Simulation summary

At the BEEF-vdW level, CSe2TaV (No. 156) (remark: without LO-TO splitting) shows a highest Γ-point phonon frequency of 578 1/cm.